DFT results

At the HSE06 level, TaTi$_5$ in #189 shows a near-Fermi-level density of states (DOS, window half-width ≈ 0.2 eV) of 0.941 states/eV per atom, a Hill shear modulus of 45.76 GPa, a Young's modulus (Voigt–Reuss–Hill average) of 123.7 GPa, a C$_{11}$ of 196.1 GPa, a C$_{12}$ of 134.4 GPa and a C$_{13}$ of 80.33 GPa.
According to LDA, ordered TiI₂.₅Br₀.₅ in Amm2 (under biaxial strain of +2% in the (001) plane) has a calculated band gap E$_g$ of 0.0 eV.